First-principles data

tetragonal Ta2SiP (P4mm) by PET-OMat-S (machine-learned potential) → softest optical mode frequency at q = 0 (negative if unstable) 109.8 1/cm
CoSi2 (I4/mcm) by vdW-DF3-opt1 → DOS near EF (about ±0.4 eV) 0.361 states/eV per atom